First-principles data

With rev-vdW-DF2, we obtain for CH3CH adsorbed on Ir(211) a minimum adsorbate–surface C–Ir distance of 2.07 Å, a d(C–H) in the adsorbate of 1.10 Å and an intra-adsorbate C–C bond length of 1.51 Å.